* Y<sub>8</sub>Ga<sub>3</sub>Te<sub>4</sub>S (No. 166): r2SCAN+rVV10 field gradient Vzz (Ga) 7.17 ×10²¹ V/m², field gradient's asymmetry (Ga) 0.47, quadrupole coupling size (Ga) 29.6 MHz, highest NQR line (Ga) 15.4 MHz, field gradient Vzz (S) 1.55 ×10²¹ V/m², field gradient's asymmetry (S) 0.00
* Th3Ge2 (P4/mbm): r2SCAN meta-GGA field gradient Vzz (Ge) 7.73 ×10²¹ V/m², field gradient's asymmetry (Ge) 0.06, quadrupole coupling size (Ge) 36.6 MHz, highest NQR line (Ge) 6.10 MHz
* K<sub>3</sub>La(BO<sub>3</sub>)<sub>2</sub> (No. 58): r2SCAN meta-GGA field gradient Vzz (La) -2.80 ×10²¹ V/m², field gradient's asymmetry (La) 0.33, quadrupole coupling size (La) 14.0 MHz, highest NQR line (La) 2.96 MHz, field gradient Vzz (B) 2.67 ×10²¹ V/m², field gradient's asymmetry (B) 0.00
* EuH<sub>2</sub>SiO<sub>4</sub> (No. 122): r2SCAN meta-GGA field gradient Vzz (Eu) -3.93 ×10²¹ V/m², field gradient's asymmetry (Eu) 0.00, quadrupole coupling size (Eu) 85.9 MHz, highest NQR line (Eu) 25.8 MHz, field gradient Vzz (H) 0.35 ×10²¹ V/m², field gradient's asymmetry (H) 0.27